compound; space group; case; functional; remark; result
Co3 Ga1; Pm3̄m; +1% biaxial strain in the (001) plane; WC; -; "near-Fermi-level density of states (DOS, window half-width ≈ 0.2 eV) 1.605 states/eV per atom; average Fermi velocity 1.479 10⁵ m/s; DOS spin polarization near EF -82.31 %; largest on-site spin moment 1.400 Bohr magnetons; E_MAE (easy axis > 0) 0.000 meV/atom; magnetocrystalline anisotropy energy density (positive for an easy axis) -0.006 MJ/m³"
NaLa2TaO6; P21/c; +2.4% biaxial strain in the (100) plane; mTASK; doubtful; hole effective mass mh* harmonically averaged over directions 3.572 m₀
C6 Ge1 Pb6 Sn1; R3m; -; LAK; -; near-Fermi-level density of states (DOS, window half-width ≈ 0.4 eV) 0.249 states/eV per atom
CsK2Ag3C6; C2/m; -; optB88-vdW; doubtful: it includes the strain energy of another functional's geometry; formation enthalpy 0.26 eV atom⁻¹
Au2 Ca4 S1; P2₁/m; -; HSE06; -; near-Fermi-level density of states (DOS, window half-width ≈ 0.4 eV) 0.385 states/eV per atom
YSc2GaN4; Cm; -; optB88-vdW; -; theoretical band gap 0.68 eV
Ga5 Ru2 Sr1; Immm; -; PBEsol; -; compression modulus 78 GPa
Fe1 Ti5 Zn4; P4/mmm; -; LDA; -; compression modulus 149 GPa
C₈H₁₆N₂O₈S₂; P1̄; -; rVV10; doubtful: the cell isn't fully relaxed; hole effective mass mh* harmonically averaged over directions 8.549 m₀
wolframite-type gallium orthotantalate; P2/c; -2% biaxial strain in the (010) plane; PBEsol; -; "E_strain 9.627 meV/atom; average in-plane normal stress (+ tensile, − compressive) -7.294 GPa"
C5H3IN2O2; P1; at 4 GPa; HSE06+D3; -; "theoretical direct gap Eg,dir 2.259 eV; median photon energy of the optical transitions 7.559 eV"
Ga1 In1 S1 Te1; R3m; Cm order with 100% unlike pairs; r2SCAN+D3(BJ); -; electron effective mass 0.16 m₀
As1 F6 Tl1; R3̄; -; r²SCAN; doubtful; hole effective mass mh* harmonically averaged over directions 1.606 m₀
S3 Sn1 Te1 Ti1; -; sheet; r²SCAN; -; "nearest-neighbor distance averaged over all atoms 2.509 Å; height difference Δz between the highest and lowest atoms 3.268 Å; lattice parameter a 3.575 Å; unit-cell parameter b 6.511 Å; average distance from the Ti site to its 4 nearest neighbors 2.411 Å"
Mg2 O6 Ti1 Zr1; R3; +2% biaxial strain in the (11-20) plane; HSE06+BSE; -; median photon energy of the optical transitions 7.723 eV
Cs2ScI5; P4/mmm; +1.5% uniaxial strain along [001]; PBEsol; doubtful; hole effective mass mh* harmonically averaged over directions 0.786 m₀
C2H6S2; P212121; +4.5% shear strain between [100] and [010]; r2SCAN+D3(BJ); -; "hole effective mass mh* harmonically averaged over directions 3.739 m₀; E_strain 0.461 meV/atom; shear stress σs 0.235 GPa"
Cr1 F6 Ta1; I4/mmm; -; PBEsol; -; theoretical band gap 0.00 eV
MnSi; Pm-3m; -; PBEsol; -; "near-Fermi-level density of states (DOS, window half-width ≈ 0.2 eV) 0.945 states/eV per atom; average Fermi velocity 4.108 10⁵ m/s; shear modulus (VRH average) 121.0 GPa; isotropic Young's modulus in the Voigt–Reuss–Hill (VRH) scheme 312.3 GPa; second-order elastic constant C11 377.2 GPa; second-order elastic constant C12 183.4 GPa"
Cu3 Ni4 Zn1; I4/mmm; -1.6% biaxial strain in the (100) plane; PBEsol; doubtful: the average over energy may be far from the value at the Fermi level itself, and can even change the other way; near-Fermi-level density of states (DOS, window half-width ≈ 0.2 eV) 1.145 states/eV per atom
CsPbBr₃ (caesium lead bromide); Cmcm; +1% uniaxial strain along [100]; r²SCAN; -; theoretical direct gap Eg,dir 3.211 eV
C₂₀H₈N₂S₄; P2₁; at 3 GPa; rVV10; -; wavenumber of the lowest-lying optical phonon at the Brillouin zone centre (negative if imaginary) 16.55 cm^-1
TbRu4Au; F-43m; -; PBEsol; -; formation enthalpy 0.13 eV atom⁻¹
Tl2PbBr4; C2/m; -3.6% uniaxial strain along [100]; mBEEF; -; electron effective mass 0.34 m₀